{"formula": "layer of atomic N on the Al-terminated γ-TiAl(110) surface", "case": "indices of the four-atom cell, 4.4 N atoms/nm²", "xc": "BEEF-vdW on rescaled rev-vdW-DF2 geometries", "remark": "the same calculation in rev-vdW-DF2 missed its lab check on pure metals", "per-N average adsorption energy relative to gaseous NH3 minus 3/2 gaseous H2, negative if exothermic [eV]": -0.74}
{"formula": "cluster of 3 manganese atoms on hydroxylated monoclinic HfO2(-111) with terminal and bridging OH densities of 2.3 and 2.3 per nm²", "case": "most favorable adsorption geometry found, cluster unreacted with the surface", "xc": "rev-vdW-DF2", "remark": "the same calculation in r2SCAN+rVV10 missed its lab check", "energy gain per atom on clustering of isolated adatoms (positive if clustering is favourable) [eV]": 0.66, "energy released per atom on forming the adsorbed cluster from free gas-phase atoms (positive if exothermic) [eV]": 1.74}
{"formula": "homogeneous gas-phase protolytic reaction between GeCl4 and HN(CH3)2 producing GeCl3N(CH3)2 and HCl", "xc": "PBE0-D3(BJ)//ωB97X-D3(BJ)", "enthalpy change of the reaction at 298 K [kJ mol⁻¹]": 31.1}
{"formula": "zinc-blende GaAs", "sg": "F-43m", "case": "Ga on As's site next to N on As's site, charge -1, spin 1/2, about C1 symmetry, nucleus: As with 4 Ga at 2.44 to 2.59 Å, 3.81 Å from the atom with the most spin", "xc": "HSE", "remark": "the isotropic part lacks core polarization; in a test radical the isotropic part was over 25% off the all-electron value", "⁷⁵As hyperfine principal component A1 (ordered by increasing magnitude) [MHz]": 48.9, "⁷⁵As A-tensor principal value (second largest in magnitude) [MHz]": 50.7, "principal HFCC A(⁷⁵As), greatest in magnitude [MHz]": 94.7}